Compound, Symmetry, System, Theory, Remark, γ_surf [J/m2], observed
Ir2CoPt, R3m, "(11-20) surface, 8.1 Å film", HISS, doubtful: it includes the strain energy of another functional's geometry, 2.70, -
monoclinic titanium molybdenum niobium carbide TiMo2NbC4 (010), C2/m, 7.7 Å film, PBEsol, -, 3.27, -
monoclinic Ag5Al6 intermetallic, C2/m, "(100) surface, 9.3 Å film", PET-OMat-S (machine-learned potential), -, 0.80, -
orthorhombic BaMg5Au2 intermetallic, Immm, "(100) surface, 10.8 Å film", r2SCAN, -, 0.77, -
orthorhombic Ag7Al3 intermetallic, Pmm2, "(110) surface, 7.1 Å film", HSE06, doubtful: it includes the strain energy of another functional's geometry, 0.73, -
rhombohedral ordered Cd0.8Hg0.2S0.2Te0.8 (11-20), R3m, 9.0 Å film, HSE06, -, 0.18, -
orthorhombic Zr6Ru5Pd intermetallic, Immm, "(001) surface, 6.9 Å film", HSE06, doubtful: it includes the strain energy of another functional's geometry, 2.29, -
cubic Ti3Ga intermetallic, Pm-3m, "(111) surface, 11.5 Å film", PET-MAD-S 1.6 (machine-learned potential), -, 2.04, -
tetragonal dinickel silicide (Ni2Si), P4/nmm, "(100) surface, 5.1 Å film", r2SCAN, -, 2.06, -
CsICl6, R-3m, "(11-20) surface, 10.0 Å film", LDA, -, 0.10, -
tetragonal ordered Mg0.2Zn0.8Zr (101), P4/mmm, 9.7 Å film, PET-OMAD-S (machine-learned potential), -, 1.68, -
tetragonal Ti6CoCu intermetallic, I4/mmm, "(100) surface, 8.4 Å film", PBEsol, -, 1.98, -
RbMoTeO6, P312, "(11-20) surface, 8.0 Å film", PET-MAD-S 1.6 (machine-learned potential), -, 0.17, -
tetragonal Fe4Pt3Ni intermetallic, P4/mmm, "(110) surface, 3.8 Å film", PBEsol+SOC, -, 2.46, -
RhGa4, P-421c, "(101) surface, 7.9 Å film", SevenNet-0 (machine-learned potential), "doubtful: the cells may differ in a second way, such as a distortion that only some of them made, so their differences needn't come from the stated change", 0.53, -
hexagonal platinum (Pt), P63/mmc, "(10-11) surface, 8.6 Å film", r2SCAN, -, 1.65, Pt (Fm-3m): mean surface energy 2.28 J/m² (at the melting point)
cubic francium sodium indium fluoride Fr2NaInF6 (110), Fm-3m, 12.7 Å film, HSE06, -, 0.30, -
Ni6GaAl5, Cmmm, "(010) surface, 12.2 Å film", LDA, doubtful: it includes the strain energy of another functional's geometry, 1.97, -
orthorhombic yttrium tungsten nitride YWN3 (010), Ama2, 14.5 Å film, r2SCAN, -, 1.09, -
trigonal strontium calcium nitride SrCa2N2 (11-20), P-3m1, 11.8 Å film, HSE06, -, 1.06, -
monoclinic potassium gold chloride K5AuCl4 (010), C2/m, 6.7 Å film, optPBE-vdW, doubtful: it includes the strain energy of another functional's geometry, 0.35, -
fergusonite lutetium niobate (110), -, 4.7 Å film, MACE-MPA-0 (machine-learned potential), -, 1.03, -
orthorhombic RhSn4 intermetallic, Ccce, "(110) surface, 8.3 Å film", LDA, doubtful: it includes the strain energy of another functional's geometry, 0.93, -
HfAs, Cmcm, "(010) surface, 9.7 Å film", PET-MAD-S 1.6 (machine-learned potential), -, 1.15, -
delta-Al3Pd2 (11-20), -, 8.4 Å film, r2SCAN, -, 1.50, -
CrMnAl2, P4mm, "(110) surface, 10.2 Å film", optB86b-vdW, doubtful: it includes the strain energy of another functional's geometry, 2.08, -
cubic V3Mo intermetallic, Fm-3m, "(110) surface, 8.5 Å film", PBEsol, -, 2.77, -
rhombohedral InAsF6 (11-20), R-3, 15.2 Å film, PBEsol, -, 0.06, -
tetragonal calcium lead telluride Ca4PbTe5 (100), I4/mmm, 4.5 Å film, PBEsol, -, 0.49, -
hexagonal tantalum telluride Ta3Te4 (0001), P63/m, 3.6 Å film, HSE06, doubtful: it includes the strain energy of another functional's geometry, 0.45, -
hexagonal lanthanum zinc germanide La2Zn6Ge3 (10-10), P-62m, 6.6 Å film, MACE-MPA-0 (machine-learned potential), -, 0.90, -
CdS, R3m, "(11-20) surface, 8.2 Å film", SevenNet-0 (machine-learned potential), -, 0.34, -